Simulation summary

Calculations on NbTiCAs (P4/mmm, No. 123) with r2SCAN+D3(BJ) yield a volume per atom of 14.0 Å^3/atom.